Calculated properties

With PBEsol, we obtain for Ge3Sn in P21/m (+1.6% biaxial strain in the (001) plane) an atomic volume of 26.2 Å³ per atom. Calculations on Al2Ga2SiO8 in Cm, no. 8 ((001) in-plane biaxial strain of +0.75%) with PBEsol yield an electron effective mass m* of 0.36 m0. Calculations on NiPdGeSi in Pm, no. 6 with PET-OMat-S (machine-learned potential) yield an atomic volume of 14.4 Å³ per atom. Calculations on AgRbO in I4/mmm, no. 139 ((100) in-plane biaxial strain of -0.5%) with r²SCAN yield an energy relative to the unstrained structure of 0.274 meV atom⁻¹ and an average in-plane normal stress (+ tensile, − compressive) of -0.268 GPa. With LDA, we obtain for a sheet of Bi2Te3 (+0.75% biaxial strain in its plane) an electron affinity of 4.71 eV. Calculations on a sheet of Bi2SeTe2 with SevenNet-l3i5 (machine-learned potential) yield an average two-dimensional elastic modulus E_2D of 37.15 N/m. With PBE, we obtain for AlGa5N6 in P31m, no. 157 an atomic volume of 11.6 Å³ per atom. Calculations on PbMgO2 in P4/nmm, no. 129 with HSE06@PBE yield a theoretical lowest direct band-gap energy E_dir of 2.814 eV.